Calculated properties

With ωB97X-D3(BJ), we obtain for gaseous NbCl4(OtBu)⁻ (doublet, anion of: (tert-butoxo)tetrachloroniobium) a zero point energy (ZPE) of 3.571 eV.

Calculations on the reaction O₂* → 2 O* on Rh(211) precovered with 1.7 hfac per nm² (1.78 nm² cell, hfac: hexafluoroacetylacetonate) with rev-vdW-DF2 (remark: the layer has a lower arrangement that the search missed; the search may have missed a lower arrangement of the layer) yield a d(O–O) at the saddle point for the bond being cleaved of 1.71 Å, a modulus of the imaginary harmonic frequency of the transition structure on a rigid slab of 390 1/cm, a transition-state net Bader charge of the adsorbate of -0.80 e and a ZPE difference between transition state and initial state of -0.03 eV.

Calculations on a pair made of a vacant Zr site and F substituting for O in tetragonal ZrSiO₄ (I4₁/amd) (charge 0, spin 1/2, about C1 symmetry, nucleus: Zr with 8 O at 2.13 to 2.28 Å, 4.16 Å from the atom with the most spin) with DD-PBE0 on HSE06 geometries (remark: this charge is never the stable one) yield an e²qQ/h (⁹¹Zr) of -15.5 MHz and an atomic spin population (Voronoi partitioning) of 0.000 electrons.

With CCSD(T)//ωB97X-D3(BJ), we obtain for the gas-phase conversion of Ga(C₂H₅)(OH)₂ to Ga(OH)₃ via protonolysis by H₂O with release of C₂H₆ (remark: the same calculation in ωB97M-V missed its lab check on activation energies; its basis overbinds saddles with such heavy atoms, so the barrier is probably too low) a H(TS) − H(separated reactants) at 298 K on the singlet (S = 0) surface of 71.7 kJ mol⁻¹.

With HSE, we obtain for near-interface V_Ga, fully strained (pseudomorphic) Al₀.₅Ga₀.₅N on GaN(0001) (GaN side of interface 1, the Ga-face (0001) of GaN facing Al₀.₅Ga₀.₅N, 6.2 Å in, 4 N neighbours) (remark: one site in one model; the defect moves or rebonds away from this site) a net spin magnetic moment in charge state +3 of 0.00 μ_B and a shortest distance between N atoms on opposite sides of the vacancy, charge state +3 of 1.53 Å.

Calculations on titanium-doped α-Ga₂O₃, R-3c, with Ti substituting for 1.56% of the Ga atoms (6.5×10²⁰ /cm³) (periodic charge-neutral dopants, lattice of the undoped crystal from r2SCAN, site point group 1, no spin-orbit coupling) with r²SCAN (remark: not checked against measurements; another form is close in energy, and other methods may prefer it; dopant states pin the Fermi level, so the carrier count is an estimate) yield a magnetic moment per dopant atom of 1 μ_B, a local magnetic moment of Ti of 0.87 μ_B and a magnetic moment μ_NN on the neighbors of Ti of -0.01 μ_B.

Calculations on an additional Ar atom in a-WSi₂ (in one cell, at the most stable site, with nearby atoms W 2.51, Si 2.82, Si 2.87 Å away, without zero-point energy) with PBEsol on rescaled r2SCAN geometries (remark: not checked against measurements; a site's energy may be too low, if the glass itself settled; a cell of the glass isn't fully settled; a most stable site has a host atom moved to another place, and a lower one may have been missed; a learned potential made the glass) yield a dissolution energy at the most stable site per atom, from Ar gas of 5.15 eV.

Calculations on Pd substituting for Y in yttrium aluminum garnet (Al₅Y₃O₁₂) with r²SCAN (remark: this charge state isn't settled) yield a minimum Pd–O interatomic distance in charge state +1 of 2.01 Å, an off-center displacement of Pd (charge state +1) of 0.57 Å, a minimum Pd–O interatomic distance in charge state -1 of 2.23 Å and an off-center displacement of Pd (charge state -1) of 0.41 Å.

Calculations on the intermediate in the aqueous oxidation of the Si-Si bond of Si(OH)3-SiH2CH3 (a cluster model of carbon-doped silicon) by H2O2 (3 further explicit waters, etchant at 1 mol/L, multistep oxidation; at this point: adduct) with B3LYP-D4/C-PCM yield a Si–Si distance to the leaving group of 2.347 Å.

Calculations on the Mn-S pair (Mn on Cu's site and S on Cu's site) in Cu (Fm-3m) (108-site supercell, 3.60 Å apart, on lattice sites 3.57 Å apart, sharing 4 host neighbours) with r²SCAN (remark: this method missed its lab check on indium's pairs in Cu and Ag) yield an E_b (positive if bound) of -0.049 eV.

Calculations on the reactant complex for gas-phase abstraction from IrH(PF₃)₄ by atomic chlorine to give Ir(PF₃)₄ and HCl (spin-1/2 state) with ωB97X-D3(BJ) yield a r(Ir–H) of the scissile bond of 1.62 Å, an Ir–H Mayer BO (bond cleaved in the reaction) of 0.70, a r(Cl–H) for the bond made in the reaction of 3.48 Å and a Mayer bond order (MBO) of the Cl–H bond created during the reaction of 0.00.

With rev-vdW-DF2, we obtain for HI adsorbed on Ir(111) precovered with 5.8 I per nm² (1.03 nm² cell) (remark: this method missed its lab check on clean surfaces) a ΔE_ads (negative for stable adsorption) of -0.82 eV.

With r²SCAN, we obtain for Cd substituting for Sc in cubic Sc₂O₃ (Ia-3) (8a site, CN = 6 (O), d_avg = 2.12 Å) (remark: this charge state isn't settled) a minimum Cd–O interatomic distance in charge state +1 of 2.20 Å and an off-center displacement of Cd (charge state +1) of 0.00 Å.

With rev-vdW-DF2, we obtain for AlCl on the Al/Rh-terminated (110) surface of RhAl at an initial O coverage of 8.9 atoms nm⁻² (surface cell area 1.01 nm²) (remark: the surface itself rearranges; the layer rearranges into a higher form than its reference, and a lower one may exist; may include a further rebuilding of the surface) a nearest-neighbor distance from adsorbate Al to surface Al of 2.74 Å and an Al-Cl bond length of the adsorbed species of 2.09 Å.

With binary-encounter-Bethe (BEB) theory on G0W0 levels//ωB97X-D3(BJ), we obtain for gaseous SbCl2(OiPr) (name: dichloro(isopropoxo)antimony) (remark: not checked against measurements) an electron ionization (EI) cross-section peak energy of 71 eV.

With harmonic transition-state theory on rev-vdW-DF2, we obtain for Si₂H₆* → SiH₃SiH₂* + H* on Mo(110) precovered with 7.1 F/nm² (surface cell area 1.12 nm²) (remark: this method missed its lab check on clean surfaces' barriers; the layer rearranges into a higher form than its reference, and a lower one may exist; an adsorbate has partly split; an adsorbed state may be short-lived; it may split as it lands) a log10 of the rate constant of the forward reaction in s⁻¹ at 200 °C of 11.8, a log10 of the rate constant of the forward reaction in s⁻¹ at 300 °C of 12.1 and a log10 of the rate constant of the forward reaction in s⁻¹ at 400 °C of 12.3.

With RPBE, we obtain for P diffusing interstitially in hexagonal Co (P6₃/mmc) (ferromagnetic, at the highest saddle point for in-plane diffusion in (001), P coordinated by 6 Co, host Co atoms relaxed off their lattice sites) (remark: rough, from a coarse k-mesh) a relaxation volume of 18.0 Å3.

Calculations on ferroelectric orthorhombic (Pca2_1) Hf₀.₅Zr₀.₅O₂(001) sandwiched between RuAl(110) electrodes under short-circuit conditions (8 cation monolayers, ordered alloy, CsCl-type RuAl adapted to the film's in-plane lattice, sharp single-domain model, polarization taken relative to cubic fluorite, top interface with 1/2 additional F per outermost cation, polarization pointing from the top interface toward the bottom) with TASK on r2SCAN+rVV10 geometries (remark: not checked against measurements) yield an electric field across the film thickness (negative when opposing the polarisation) of 1.6 MV/cm.

Calculations on gaseous VCl3(NEt2) (name: trichloro(diethylamido)vanadium) with r2SCAN-D4//ωB97X-D3(BJ) (remark: not checked against measurements; the double hybrid and the other functionals disagree; the ion is at best metastable) yield an adiabatic IE of 7.75 eV.

With rev-vdW-DF2, we obtain for SiH₃OCH₃* → SiH₂OCH₃* + H* on Si-terminated ZrSi₂(021) (c < a < b) a TS Si···H distance (bond cleavage) of 1.70 Å, a modulus of the imaginary harmonic frequency of the transition structure on a rigid slab of 363 1/cm, a transition-state net Bader charge of the adsorbate of -0.50 e and a ZPE difference between transition state and initial state of -0.05 eV.

With transition-state theory on rev-vdW-DF2 with r2SCAN+rVV10's prefactor, we obtain for a single Au adatom on bare monoclinic HfO2(-111) (remark: the same calculation in r2SCAN+rVV10 missed its lab check on barriers) a hopping rate per path in the second easiest direction at 25 °C of 450000 s⁻¹, a hopping rate per path in the second easiest direction at 100 °C of 1.1e+07 s⁻¹, a hopping rate per path in the second easiest direction at 250 °C of 4e+08 s⁻¹ and a hopping rate per path in the second easiest direction at 400 °C of 2.9e+09 s⁻¹.

With harmonic transition-state theory on r2SCAN+rVV10//rev-vdW-DF2, we obtain for the reaction Al(EtCp)Cl2* → Al(EtCp)Cl* + Cl* on Al/Ir-terminated IrAl(110) (remark: the same calculation in rev-vdW-DF2 missed its lab check on barriers; an adsorbate's ring lies on the surface, and has nearly left its metal) a log10 of the rate constant of the forward reaction in s⁻¹ at 200 °C of 8.2, a log10 of the rate constant of the forward reaction in s⁻¹ at 300 °C of 9.0, a log10 of the rate constant of the forward reaction in s⁻¹ at 400 °C of 9.6 and a lg(k_rev/s⁻¹) at 300 °C, site-normalised, unit coverages of 8.7.

Calculations on O-deficient site (V_O) with added H close to the a-HfO₂/a-In₂O₃ interface (0.6 angstroms inside the In₂O₃ (amorphous) from interface 1) with HISS (remark: one site in one model; includes a wider rearrangement of the stack; a lower structure may be missing; the passivant doesn't stay bonded at the defect; its depth differs with its charge; not checked against measurements) yield a passivation reaction energy referenced to H₂ molecules, with the Fermi level at mid-gap of amorphous In₂O₃ (negative = exothermic) of -2.27 eV.

With PBEsol ΔSCF on r2SCAN+rVV10 geometries, we obtain for an N atom (in C12H33HfN4; bonded to 2 C and Hf; N-C 1.45 to 1.46 Å, N-Hf 2.07 Å; one of 2 alike) of reacted Hf(NEtMe)4 (turned into C12H33HfN4 (with H from the slab, on O)) on hydroxylated cubic bixbyite In₂O₃(111) (3.4 bridging OH/nm²) (adsorbed at a surface density of 0.56 × 10¹⁴ per cm²) (remark: its lab check passed, but had no case like this; other products may be lower) a binding energy E_b of the nitrogen 1s level with respect to the vacuum level of the surface without adsorbates (calibrated to one measured line) of 402.37 eV.